Hg3SnSeTe3 (No. 160) was studied in rSCAN, where its DOS within ~0.2 eV of E_F equals 0.362 states/eV per atom.
Within r²SCAN, BeMnO2 (No. 122) (remark: not the ground state) is found to have a single-crystal elastic constant C44 of 103.7 GPa, a maximum site-projected spin moment of 4.457 μB, a Hill-averaged Poisson ratio of 0.328, a longitudinal sound speed in the polycrystalline material of 7.764 km/s, a speed of sound (shear waves, polycrystal) of 3.932 km/s and a Debye temperature derived from elastic moduli of 617.4 K.